With DFT (r2SCAN), we obtain for tetragonal CsReO4 in I41/a a net moment of 0.0 μB/atom. With DFT (r2SCAN), we obtain for Cr4GeSe8 in F-43m a share of the positive part of the expansion at 300 K that modes with a negative Grüneisen parameter cancel, by r2SCAN of 0.00 % and a mean linear thermal expansion at 300 K in the full quasi-harmonic approximation by r2SCAN of 11.5 10⁻⁶/K. With DFT (r2SCAN), we obtain for CaAu6Bi2 in P3m1 a density of 14.14 g/cm³, an energy above competing phases of 28 meV/atom, a cohesive energy of 3.29 eV/atom and a states at Fermi level of 0.29 per eV per atom. Calculations on Mg2SnGeN4 in I-42m (temperature: 300, mass of: Ge, mass: 28.1) with Boltzmann equation in r²SCAN, with Ge's mass set to 28.1 yield a mean lattice thermal conductivity at 300 K by the Boltzmann equation in r2SCAN, with one element's mass changed of 53.06 W/(m K), a lattice thermal conductivity in its best direction at 300 K by the Boltzmann equation in r2SCAN, with one element's mass changed of 56.71 W/(m K), a lattice thermal conductivity in its worst direction at 300 K by the Boltzmann equation in r2SCAN, with one element's mass changed of 45.77 W/(m K), a ratio of the best direction's lattice thermal conductivity to the worst's at 300 K by the Boltzmann equation in r2SCAN, with one element's mass changed of 1.24, a mean lattice thermal conductivity with one isotope of each element at 300 K by the Boltzmann equation in r2SCAN, with one element's mass changed of 59.52 W/(m K) and a mean width of the phonons, as a share of their frequency, at 300 K by the Boltzmann equation in r2SCAN, with one element's mass changed of 0.35 %.